Task: estimate the vdW-DF-cx result for SnW4S3Se7 [P3m1, trigonal].
Answer: density of states within about 0.4 eV of the Fermi energy 0.465 states/eV per atom

Task: estimate the HSE06 result for La2OS2 [Ibam].
Answer: atomic volume 22.4 Å3/atom

Task: estimate the HSE06 result for Al5P3As2 [R3m].
Answer: calculated minimum direct energy gap 3.007 eV and hole conductivity effective mass (directional harmonic mean) 0.360 m₀

Task: estimate the r2SCAN result for Sc2BiAsO6 [R3m, rhombohedral].
Answer: atomic volume 14.7 Å3/atom

Q: What does PET-OMAD-S (machine-learned potential) give for ordered Mg0.5Hg0.5S [P3m1, trigonal]?
A: The ΔHf is -0.80 eV/atom.

Q: What does r2SCAN give for Rb3La3S3Te2Se [Cm] (on the lattice of K3La3S3Te2Se)?
A: The frequency of the lowest Γ-point optical mode (negative values denote imaginary frequencies) is 62.33 cm-1, the mean electronic dielectric constant ε∞ is 5.009 and the directionally averaged long-wavelength refractive index is 2.238.

Q: What does HSE06 give for LaNiO4 [P-1] (-2% uniaxial strain along [001]) (remark: doubtful)?
A: The calculated band gap is 2.18 eV.

Task: estimate the PBEsol result for TiV2TaC4 [Pmm2, orthorhombic].
Answer: density of states within about 0.2 eV of the Fermi energy 0.424 states/eV per atom, Voigt–Reuss–Hill shear modulus 218.7 GPa, VRH-averaged elastic modulus E 531.8 GPa, ν (Hill average) 0.216, speed of sound (longitudinal, polycrystalline) 8.595 km/s and isotropic aggregate VS 5.173 km/s

Task: estimate the rVV10 result for CaLaCuGa [F-43m, cubic].
Answer: ΔHf -0.36 eV/atom

Q: What does PET-OMat-S (machine-learned potential) give for boron phosphide (BP) [R-3m, rhombohedral]?
A: The ΔHf is -0.33 eV/atom.
In experiments on BP (cubic, F-43m), the formation enthalpy is -27.6 kcal/mol (298 K).

Q: What does HSE06 give for ordered In0.25Al0.75Sb [P3m1, trigonal]?
A: The calculated band gap is 1.18 eV.

Task: estimate the PBEsol result for CoCuPt8 [Cmmm, orthorhombic].
Answer: density of states within about 0.2 eV of the Fermi energy 1.605 states/eV per atom, spin polarization near the Fermi level -17.78 % and maximum spin magnetic moment on a single atom 1.903 μ_B